Simulation summary

Calculations on Sn substituting for Ti in L12 TiPt3 (space group Pm-3m) (25% Sn) with PBEsol+DMFT yield a highest long-lived on-site d-electron moment in the paramagnetic (PM) phase of 0.062 μ_B and a max. instantaneous d moment of 1.549 μ_B.